According to optB88-vdW//rev-vdW-DF2, the reaction Mo(PhEt)2* → Mo(cyclo[C(CHCH3)CHCHCHCHCH])(PhEt)* + H* on Mo(110) precovered with 9.1 O per nm² (1.75 nm² cell, PhEt: ethylbenzene) (remark: the same calculation in rev-vdW-DF2 missed its lab check on clean surfaces' barriers; includes a transfer of charge that depends on the cell, and is probably overstated) has an activation barrier from the adsorbed reactant of 1.10 eV. According to RPBE//rev-vdW-DF2, the cleavage of the N,N'-dimethylacetamidinate ligand from AlH2(Me-amd) adsorbed on Ru(0001) (both fragments remaining adsorbed) (Me-amd: N,N'-dimethylacetamidinate) has an activation barrier from the adsorbed reactant of 1.36 eV and an energy of the transition state relative to the gas-phase reactant of -1.26 eV.